DFT results

Co4InSn4Pb3 [Amm2] / HSE06 hybrid DFT / calculated band-gap energy 0.00 eV